Simulation summary

ZrRuN2 (11-20) (R-3m, rhombohedral) (5.0 Å film) was studied in PET-OMat-S (machine-learned potential), where its surface energy equals 2.57 J/m^2.
In2SbAs (P-4m2, tetragonal) was studied in PW91, where its mixing energy relative to InSb and InAs in the F-43m structure equals 20.77 meV/atom.
Nb2AsP (010) (Imm2, orthorhombic) (6.8 Å film) was studied in LDA (remark: doubtful: it includes the strain energy of another functional's geometry), where its surface energy equals 2.79 J/m^2.
A 2D sheet of antimony trisulfide (R-3m, rhombohedral) (2 layers) was studied in rev-vdW-DF2, where its electron effective mass m* equals 0.15 m₀.
Within PBEsol, neutral interstitial O (O_i) in zinc oxide (P42/mnm, tetragonal) (under +3% of biaxial strain in the (001) plane, 32-atom cell) is found to have a maximum atomic displacement in the host lattice of 0.786 angstrom.
GaAlS3 (010) (Cc, monoclinic) (12.8 Å film) was studied in r²SCAN, where its surface energy equals 0.56 J/m^2.
A neutral As vacancy (next to 3 Ga and 1 In) in InGa2As3 (Cm) (30-atom cell, from the pure elements) was studied in LDA (remark: doubtful), where its defect formation enthalpy ΔHf equals 2.97 eV.
low cristobalite (silica) was studied in WC, where its calculated largest energy gap near the Fermi level equals 5.991 eV and its calculated E_LUMO − E_HOMO equals 5.991 eV. Experiment gives SiO2 (phase not stated) a band gap of 9.0 eV (indirect).
HgZn2Se3 (Imm2, orthorhombic) was studied in RPBE, where its electron effective mass m* equals 0.06 m₀.
Mo2AsP (100) (Pmn21, orthorhombic) (9.9 Å film) was studied in r²SCAN (remark: doubtful: it includes the strain energy of another functional's geometry), where its surface energy equals 1.80 J/m^2.
Within PW91, niobium oxyphosphate (P4/nmm, tetragonal) is found to have an electron effective mass m* of 1.63 m₀.
Within PBE, CaCdF4 (100) (Pmmn, orthorhombic) (3.9 Å film) is found to have a surface energy of 0.45 J/m^2.
Al8As7Sb (Pm) was studied in r²SCAN, where its cell length a equals 9.671 angstrom, its unit-cell edge length b equals 4.049 angstrom and its c equals 9.672 angstrom.
Within PBEsol, alpha-aluminum is found to have a compression modulus of 82 GPa. When it is measured, the bulk modulus is 75.5 GPa (99.996% purity).
Within SCAN, a 2D sheet of antimony selenide (Pnma, orthorhombic) (1 layer) is found to have a CBM depth below vacuum of 4.37 eV. As measured, Sb2Se3 (Pnma) has an electron affinity of 4.15 eV.
Within EAM (force field), Pd2Au (001) (Cmcm, orthorhombic) (9.9 Å film) is found to have a surface energy of 1.42 J/m^2.